According to HLE17, GaSiIO6 (P312) has a harmonic mean of the directional hole effective masses of 0.993 m_0.